According to GAM, BiAlF6 (space group R-3) has an electron effective mass of 0.96 mₑ.
At the LDA level, MgFeGa (space group I4mm) (remark: not the ground state) shows a net spin moment of 0.2 Bohr magnetons per atom.
According to LDA, YAgAl (space group P-62m) (remark: doubtful: it includes the strain energy of another functional's geometry) has a formation energy from the elements of -0.5 eV atom⁻¹.
At the GGA-PBEsol level, Ba2SrSO6 (space group Fm-3m) (at 1.5 GPa) (remark: without LO-TO splitting) shows a highest optical phonon frequency at Γ of 754 1/cm.
At the HISS+SOC level, YSrSi (space group P4/nmm, #129) shows a D(E) averaged from about 0.2 eV below to about 0.2 eV above EF of 0.835 states/eV per atom.
According to PET-OMat-S (machine-learned potential), GaAgSc (space group Imm2, #44) has a formation energy from the elements of -0.5 eV atom⁻¹.
At the LDA level, Cd2Si2As3N (space group C2) (remark: doubtful: it includes the strain energy of another functional's geometry) shows a mixing energy relative to CdSiAs2 and CdSiN2 in the I-42d structure of 100.2 meV per atom.
According to HSE, MoAl2Ba3O9 (space group P-3m1, #164) (at 6 GPa) has a theoretical band gap Eg of 3.1 eV.
According to HISS, GaMgBa (space group P4/nmm, #129) has a theoretical band gap Eg of 0.0 eV.
At the HSE level, AgRu2 (space group R32, #155) shows a theoretical band gap Eg of 0.0 eV.
At the PET-OMAD-S (machine-learned potential) level, Heusler InPd2Sc (space group Fm-3m, #225) shows a formation energy from the elements of -0.9 eV atom⁻¹.
According to HSE, GdOH (space group P4/nmm, #129) has a GH of 90.87 GPa, a polycrystalline Young's modulus (Hill) of 223.6 GPa, a C11 of 300.5 GPa, a C12 of 52.03 GPa, a C13 of 77.71 GPa and a C33 of 231.8 GPa.